DFT results

[r2SCAN-D4//PBE0-D3(BJ)] gas-phase reaction VPh4 → VPh3 + Ph (remark: not checked against measurements): bond dissociation enthalpy at 298 K = 264.9 kJ/mol